DFT results

| Compound | Space group | System | Method | Remark | Average nearest-neighbor outward relaxation at the defect site [angstrom] | Displacement d_max of the most displaced host atom [angstrom] |
|---|---|---|---|---|---|---|
| monoclinic Ag6Sn5 | C2/m | neutral Ag-site vacancy (12-fold site), 33-atom supercell | DFT (r2SCAN) | - | 0.014 | 0.453 |
| monoclinic In6AlP2As5 | Cm | neutral antisite Al on the P sublattice (next to 4 In), 42-atom supercell | DFT (r2SCAN) | - | 0.076 | 0.110 |
| monoclinic RbNa4I5 | C2/m | neutral I-site vacancy (next to 4 Na and 2 Rb), 30-atom supercell | DFT (r2SCAN) | - | -0.074 | 0.170 |
| Hf3ZrC4 | P4/mmm | neutral Zr vacancy, 32-atom cell | DFT (r2SCAN) | - | 0.091 | 0.094 |
| Cu6InSi | Pmm2 | neutral In vacancy, 32-atom cell | DFT (r2SCAN) | - | -0.089 | 0.179 |
| tetragonal SrCa3Zn2 | P4mm | neutral Ca-site vacancy (13-fold site), 24-atom supercell | DFT (r2SCAN) | - | -0.035 | 2.011 |
| monoclinic In4Al3AsSb6 | Cm | neutral In-site vacancy (site 2 of 4), 42-atom supercell | DFT (PBEsol) | - | -0.526 | 0.734 |
| Ti2Ir3Rh3 | P-6m2 | neutral Ti vacancy (site 1 of 2), 24-atom cell | DFT (r2SCAN) | - | -0.036 | 0.086 |
| Pb2SSe | P4/mmm | neutral S vacancy, 32-atom cell | DFT (r2SCAN) | - | -0.106 | 0.379 |
| ZrRu6P4 | P-6m2 | neutral Ru vacancy (4-fold site), 33-atom cell | DFT (r2SCAN) | - | -0.062 | 0.120 |
| tetragonal Ba2CdH6 | I4/mmm | neutral H-site vacancy (12-fold site), 45-atom supercell | DFT (r2SCAN) | - | -0.018 | 0.084 |
| monoclinic Cu11Sb3 | Pm | neutral Sb-site vacancy (site 2 of 3), 28-atom supercell | DFT (r2SCAN) | - | -0.090 | 0.286 |
| tetragonal CoPd12In3 | P4/mmm | neutral Pd-site vacancy (site 3 of 5), 32-atom supercell | DFT (PBEsol) | - | -0.024 | 0.042 |
| orthorhombic VFe14Ir | Cmmm | neutral antisite vanadium on the Fe sublattice (site 2 of 6), 32-atom supercell | DFT (r2SCAN) | doubtful | 0.014 | 0.018 |
| trigonal Ti2CuAl3 | P3m1 | neutral Ti-site vacancy (next to 6 Al and 6 Ti), 24-atom supercell | DFT (r2SCAN) | - | -0.031 | 0.505 |
| Ir2CuZn | P4mm | neutral Zn-on-Ir antisite (next to 8 Ir and 4 Zn), 32-atom cell | DFT (r2SCAN) | - | 0.006 | 0.033 |